Simulation summary

formula & symmetry & functional & resistivity times mean free path along worst axis [×10⁻¹⁶ Ω m²] \\
\hline
tetragonal Mg8Ni & #139 & r2SCAN & 14.3 \\